{"formula": "borosilicate glass with four B to 15 Si (modelled as Si30B8O72)", "case": "reaction B-O + HF → B-F + H-O of one molecule with one B-O bond, at one 1.38 Å bond picked for a low product, with the attacked B bonded to 3 O, and the leaving O to 2 B at an angle of 130° to the bond, with the molecule beside it, before it reacts", "xc": "r2SCAN+rVV10", "remark": "the glass is a bond-switching model", "B–O distance (attacked atom to leaving atom) [Å]": 1.38, "B–F_mol distance at the attacked B [Å]": 2.54, "F–H distance (F from the molecule, H the transferred atom) [Å]": 0.96, "d(O_leaving–H_transferred) [Å]": 3.77}